Simulation summary

Within PBE-D3(BJ), SiO2-STF at T = 309 K and P = 1.5 bar is found to have an energy relative to quartz of 10.8 kJ/mol per T.